DFT results

Compound	Space group	Functional	Static dielectric constant
Ba6SeS5	#12	r2SCAN and r2SCAN+rVV10	12.6
Na2Tm2B2TeO10	#14	r2SCAN	9.5